DFT results

Formula & System & Functional & Remark & Result \\
\hline
chlorinated monoclinic HfO2(-111), with 2.3 terminal Cl and 6.9 bridging Cl per nm² & one impact of a neutral 15 eV Ar atom, incident along the normal, aimed at a point 0.1 Å from the highest atom, which is Cl, on a line that passes 0.07 Å from Cl 2.1 Å above the top and 0.70 Å from Hf 0.2 Å below the top, slab at 0 K & r2SCAN molecular dynamics & one trajectory, not a mean & maximum depth d$_{max}$ of Ar below the topmost host atom (negative above it) -3.50 Å; nearest approach of the impinging particle to any chlorine atom 1.82 Å \\
Si(111) surface terminated by one H per top-layer Si, after replacement of 7.8 per nm² of the H by F & one impact of a neutral 50 eV Ar atom, normal incidence at 0 K, aimed 0.1 Å off the highest Si, the path missing an F 1.6 Å above the top by 0.10 Å and a top-level Si by 0.10 Å & r2SCAN molecular dynamics & the slab is thin for this impact; one trajectory, not a mean & maximum depth d$_{max}$ of Ar below the topmost host atom (negative above it) -2.11 Å \\